Simulation summary

crystal, symmetry, case, method, remark, result
InGaZnO4, P2/m, "Os on Ga's site, with its cations ordered, in its lowest form at each charge", r2SCAN, the supercell may bias an open shell's anisotropy; not checked against measurements, "formation energy shift per percent of tensile biaxial (001) strain, q = +3, at EF = EV 53 meV/%; slope of defect formation energy vs. tensile strain, uniaxial stress along [100], charge +3, Fermi level at the valence band edge -12 meV/%"
amorphous Ga2O3, -, "Ga atom (bonded to 5 O at 1.90 to 1.97 Å) (the higher in coupling of 2 such), quenched structure 2, no defects", r²SCAN with semicore states, such values missed their lab check; a learned potential made the glass, ⁷¹Ga C_Q 18.4 MHz
Ta(HBr)(NH2) adsorbed on N-terminated ε-TaN(10-11), -, -, rev-vdW-DF2, -, smallest bond length between Ta of the adsorbate and N of the surface 1.99 Å; shortest adsorbate-surface Ta-Ta bond length 2.82 Å; smallest bond length between N of the adsorbate and Ta of the surface 2.41 Å; intra-adsorbate Ta–Br bond length 2.69 Å; intra-adsorbate Br–H bond length 1.51 Å; intra-adsorbate Ta–N bond length 2.09 Å
C interstitial at the asymmetric 22° (10 -9 -1 7)/(5 -11 6 7) grain boundary in hcp Ru, -, "number 9 of 101 candidate sites, most stable first, ranked by a machine-learned force field, solute areal density 0.84 nm⁻²", r2SCAN, not checked against measurements; it moved off that site as it relaxed, energy of segregation from the most favorable bulk Ru site (negative for exothermic segregation) -1.57 eV
reaction IrO(Cp)* → Ir(Cp)* + O* on Ir(111), -, -, RPBE//rev-vdW-DF2, this method puts whole depositions too far uphill, "energy change of the surface reaction, each species adsorbed on its own -0.63 eV"
freestanding 2H-phase MoS2 monolayer with one Mo atom replaced by S under 4% in-plane biaxial tension, -, -, HSE06, such values missed their lab check, (+/0) defect level above the top of the valence band -0.08 eV; (+/0) defect level below the bottom of the conduction band 1.36 eV; CTL (+1/0) w.r.t. vacuum -6.23 eV; (0/−) defect level above the top of the valence band 1.19 eV; (0/−) defect level below the bottom of the conduction band 0.10 eV; CTL (0/-1) w.r.t. vacuum -4.97 eV
the gas-phase dissociative electron attachment e⁻ + TiCp2 → TiCp + Cp⁻, -, -, ωB97M-V//ωB97X-D3(BJ), not checked against measurements; a ground state's spin is unsure, thermochemical onset at 0 K 3.09 eV
gas-phase dissociative ionization e⁻ + Ir(MeCp)(C2H4) → Ir(C2H4) + MeCp⁺ + 2 e⁻, -, -, r²SCAN-D4//ωB97X-D3(BJ), not checked against measurements; a ground state's spin is unsure, thermochemical onset at 0 K 11.70 eV
amorphous In-Ga-Zn oxide (In:Ga:Zn = 3:2:1), -, "In atom (neighbours O at 2.01, 2.05, 2.10, 2.15, 2.40 and 2.63 Å; nearest metal Ga at 2.94 Å; 3.39 Å from the defect) at interstitial H (charge +1; as a hydroxyl; nearest metals Zn at 2.4 Å, Ga at 2.5 Å, In at 2.6 Å, In at 2.9 Å and Ga at 3.0 Å)", LAK on r²SCAN geometries, "such values missed their lab check, which had only other elements; a learned potential made the glass", ¹¹⁵In C_Q -294 MHz; EFG tensor asymmetry 0.34
a-SiO2 with CH3 bonded to surface Si at 4.1 groups/nm², -, "C atom (in C5H8O2; bonded to H and 2 C, and to C of the surface) of reacted acetylacetone (enol) (turned into C6H11O2 (with CH3 from the slab, on Si)), surface coverage 0.69 nm⁻²", HSE06 ΔSCF on r²SCAN+rVV10 geometries, "not checked against measurements; one small patch, and a learned potential made the glass; other products may be lower", ΔBE(C 1s) vs. C bonded to H and 2 C in Hacac(g) -0.53 eV
isolated neutral Be–Rb atom pair, -, lowest-energy spin-unrestricted solution found, scalar-relativistic ωB97M-V, unlike r2SCAN's, net number of unpaired electrons at 1.6 Å 1; net number of unpaired electrons at 1.8 Å 1
amorphous InGaZnO_x (In/Ga/Zn molar ratio 3/1/2), -, "O atom (bonded to 3 In and 1 Zn; 3.12 Å from the defect) at an O vacancy (charge +2; the missing O was bonded to 3 In and 1 Zn; nearest metals In at 2.4 Å, In at 2.4 Å, In at 2.4 Å, Zn at 2.9 Å and In at 3.2 Å)", HSE06 on r²SCAN geometries, such values missed their lab check; a learned potential made the glass, oxygen-17 quadrupolar coupling C_Q 1.79 MHz
"Gd-substituted AlN in the layered hexagonal phase, kept flat, with Gd at 16.7% cation-site occupancy", -, "Al40Gd8N48 SQS supercell, one configuration, coherent with wurtzite (0001) at +3% biaxial strain", HSE06 on r²SCAN+rVV10 geometries, this method missed its lab check; 4f levels left out, calculated band gap (counting any defect levels) 2.91 eV
Cl/Cu(111) at a coverage of 1.5 atoms/nm², -, "recoil ejection of CuCl from the surface, kick along the outward normal to the group CuCl as a whole with ligands that it shared with its neighbours, which has 9 Cu-Cu and 2 Cl-Cu bonds to the surface and whose Cu lies 1.84 Å below the highest atom, 0.66 nm² cell at 0 K, one trajectory after a recoil of 4.85 eV", r²SCAN molecular dynamics, -, F_restoring on CuCl at t = 16.97 fs 1.61 eV/Å; F_restoring on CuCl at t = 35.24 fs 1.67 eV/Å; F_restoring on CuCl at t = 57.7 fs 1.54 eV/Å; F_restoring on CuCl at t = 81.33 fs 1.43 eV/Å; F_restoring on CuCl at t = 110.09 fs 1.15 eV/Å; F_restoring on CuCl at t = 150.28 fs 0.81 eV/Å
amorphous InGaZnO_x (In/Ga/Zn molar ratio 1/3/6), -, "Zn atom (bonded to 3 O; to 4 O without the defect; 1.60 Å from the defect) at an O vacancy (charge 0; the missing O was bonded to 4 Zn; nearest metals Zn at 1.6 Å, Zn at 1.7 Å, Zn at 1.8 Å, Zn at 1.9 Å and Zn at 2.7 Å)", r2SCAN, such values missed their lab check; a learned potential made the glass, electric quadrupole interaction constant C_Q(⁶⁷Zn) 15.9 MHz; EFG tensor asymmetry 0.63
bimolecular gas-phase exchange RuCl4 + AlH3 → RuHCl3 + AlH2Cl, -, -, PBE0-D3(BJ)//ωB97X-D3(BJ), not checked against measurements; a ground state's spin is unsure, ΔH of reaction at 298 K -142.6 kJ mol⁻¹
amorphous In2O3, -, "O atom (bonded to 3 In; 3.21 Å from the defect) at an O vacancy holding one H (charge +1; as H on metal; the missing O was bonded to 4 In; nearest metals In at 1.9 Å, In at 2.2 Å, In at 2.3 Å, In at 2.5 Å and In at 3.7 Å)", r2SCAN, "not checked against measurements; a learned potential made the glass; without the cell's charged background, about 0.2 eV higher per unit of positive charge; with the core hole its sign may differ", initial-state ΔBE(O 1s) vs. the O mean in the defect-free film -0.30 eV; initial-state oxygen 1s core-electron binding energy minus that of the same atom without the defect -0.01 eV
"TaCl5 adsorbed on hydroxylated monoclinic HfO2(-111), with 2.3 terminal OH, 2.3 bridging OH and 2.3 H2O per nm²", -, "coverage 0.76 per nm², intact", r²SCAN+rVV10, a bond of the surface opens, "shortest Cl_ads–Hf_surf bond distance 2.68 Å; shortest Ta_ads–O_surf bond distance 1.86 Å; O-H(surf)···Cl hydrogen bond length (shortest, H···Cl) 2.05 Å; largest Δd(Ta-Cl) on adsorption 0.247 Å"
isolated neutral Be–Bi atom pair, -, "lowest-energy state found, zero impact parameter, as a function of c.m. collision energy", scalar-relativistic CCSD(T), "not checked against measurements; lacks spin-orbit coupling, which matters here", turning-point distance for a collision energy of 1 eV 1.870 Å; turning-point distance for a collision energy of 3 eV 1.700 Å; turning-point distance for a collision energy of 10 eV 1.445 Å; turning-point distance for a collision energy of 30 eV 1.154 Å; turning-point distance for a collision energy of 100 eV 0.859 Å
Mo vacancy on Si-terminated A15 Mo3Si(210), -, "most stable termination, unreconstructed", RPBE, the same calculation in r2SCAN missed its lab check on pure metals' adatoms; this ideal face wouldn't be stable in equilibrium, migration energy along [001] 1.41 eV
bare RuAl(110), -, "Br atom (bonded to 2 Ru and Al of the surface) of reacted HBr (split into Br (on Al and Ru) and H (on Ru)), coverage 1.00 per nm²", r²SCAN ΔSCF on r²SCAN+rVV10 geometries, "its lab check passed, but had no case like this; other products may be lower", "EB(Br 3d5/2) (EF = 0, calibrated to one experimental line) 69.06 eV"
second transition state in the aqueous cleavage of the Si-Cl bond of SiCl2(OH)-Cl by water (helped by HF), -, "3 further explicit waters, etchant at 1 mol/L, associative path; at this point: 2 H transfers", ωB97M-V/SMD//B3LYP-D4, -, WBI of the Si–Cl bond to the leaving group 0.80; central Si atomic charge (IAO) 1.44 e; IAO charge on the leaving Cl -0.38 e
PH3 adsorbed on Al/Ni-terminated NiAl(110), -, -, rev-vdW-DF2, -, "ΔZPE of adsorption 0.09 eV; adsorbate net charge from Bader charge analysis 0.09 e; adsorbate-induced work function change, one adsorbate per 0.94 nm² -0.62 eV; highest-frequency harmonic mode of the adsorbate 2305 cm⁻¹"
anosovite-type tantalum(V) nitride, -, "aluminum dopant on a tantalum site (AlTa), Wyckoff position 8f, coordinated by 6 N at 2.09 Å on average", DD-RSH-CAM, -, "maximum stable charge state, q_max 2 e; lowest stable charge state q -2 e"
amorphous Si3N4 with 4.3 NH2 and 4.3 NH per 100 Å² of surface, -, "reaction N-H* + Ge2H6 → N-GeH3* + GeH4, 1.16 nm² supercell", HSE06-D3(BJ)//r²SCAN+rVV10, r2SCAN+rVV10 missed its lab check on barriers; its edge-sharing tetrahedra may be unusually reactive; one patch of a glass that a learned potential made; the slab has a lower form, activation energy Ea referenced to the adsorbed state 1.47 eV; transition-state energy referenced to the reactants at infinite separation 0.81 eV
H/Si(100)-(2×1) at one H per dimer atom, -, "reaction Si-H* + SiH3Cl → Si-SiH2Cl* + H2, 1.18 nm² supercell", ωB97M-V//r²SCAN+rVV10, not checked against measurements, "ΔE, separated reactants → adsorbed products -0.26 eV; reaction energy including product desorption, relative to the separated reactants -0.18 eV; energy of desorption of the volatile product 0.08 eV"
isolated neutral Nb–Sb atom pair, -, "lowest-energy state found, zero impact parameter, as a function of c.m. collision energy", scalar-relativistic LDA, not checked against measurements, turning-point distance for a collision energy of 1 eV 1.936 Å; turning-point distance for a collision energy of 3 eV 1.874 Å; turning-point distance for a collision energy of 10 eV 1.722 Å; turning-point distance for a collision energy of 30 eV 1.503 Å; turning-point distance for a collision energy of 100 eV 1.215 Å; turning-point distance for a collision energy of 300 eV 0.947 Å
the reaction Rh(cyclo[CCHCHCHCH])(cod)* → Rh(cod)* + cyclo[CCHCHCHCH]* on Rh(211), -, "cod: 1,5-cyclooctadiene", harmonic transition-state theory on r²SCAN+rVV10//rev-vdW-DF2, "the same calculation in rev-vdW-DF2 missed its lab check on barriers; no saddle, and the path may rise further; the slab's lower magnetic state isn't used", "log₁₀ of the forward rate constant kf (s⁻¹) at 200 °C 7.4; log₁₀ of the forward rate constant kf (s⁻¹) at 300 °C 8.4; log₁₀ of the forward rate constant kf (s⁻¹) at 400 °C 9.1; lg(k_rev/s⁻¹) at 300 °C, site-normalised, unit coverages 2.9"
dissociative ionization of gaseous Zn(NH2)2 by electron impact to give Zn(NH2) + NH2⁺ + 2 e⁻, -, -, B2GP-PLYP-D3(BJ)//ωB97X-D3(BJ), not checked against measurements, thermochemical onset at 0 K 14.68 eV
gas-phase reaction Se(OEt)2 + NH3 → Se(NH2)(OEt) + EtOH, -, -, transition-state theory on ωB97M(2)//PBE0-D3(BJ), not checked against measurements; the barrier from the reactants' complex may be much higher, log10 of the pseudo-first-order rate constant in s⁻¹ at 100 Pa of co-reactant and 200 °C -13.8; log10 of the pseudo-first-order rate constant in s⁻¹ at 100 Pa of co-reactant and 300 °C -11.0; log10 of the pseudo-first-order rate constant in s⁻¹ at 100 Pa of co-reactant and 400 °C -9.0
"oxygen adatom on a single layer of BiOCl in vacuum, with no substrate", -, -, HSE06, the same atoms are lower as another defect; such values missed their lab check, (0/−) defect level above the top of the valence band 1.85 eV; (0/−) defect level below the bottom of the conduction band 1.92 eV; CTL (0/-1) w.r.t. vacuum -6.33 eV; (−/2−) defect level above the top of the valence band 2.26 eV; (−/2−) defect level below the bottom of the conduction band 1.51 eV; CTL (-1/-2) w.r.t. vacuum -5.92 eV
gaseous COI2⁺, -, "doublet, cation of: diiodooxocarbon", ωB97X-D3(BJ), -, harmonic wave number ν̃ of vibration 1 of 6 in order of increasing energy 143 cm⁻¹; harmonic wave number ν̃ of vibration 2 of 6 in order of increasing energy 253 cm⁻¹; harmonic wave number ν̃ of vibration 3 of 6 in order of increasing energy 396 cm⁻¹; harmonic wave number ν̃ of vibration 4 of 6 in order of increasing energy 428 cm⁻¹; harmonic wave number ν̃ of vibration 5 of 6 in order of increasing energy 481 cm⁻¹; harmonic wave number ν̃ of vibration 6 of 6 in order of increasing energy 2022 cm⁻¹